Within r²SCAN+D3(BJ), Hf$_{2}$TiSnSe$_{8}$ [C2/m] (remark: doubtful: the cell and its end members may not have kept one structure) is found to have an energy of mixing from HfSnSe4 and HfTiSe4 in the P-3m1 structure of 25.25 meV/atom.